Task: estimate the SG4 result for alpha-FeSi₂ (ε_biax = -0.8% in the (001) plane) (remark: without LO-TO splitting).
Answer: highest Γ-point phonon frequency 555 cm-1